Simulation summary

CdTe (F-43m), in shear on (110) along [001], other stresses relaxed / r2SCAN (remark: past the peak, where the crystal may have given way) / d(Cd–Te) of the most stretched bond at shear strain γ = 25.8% 2.850 Å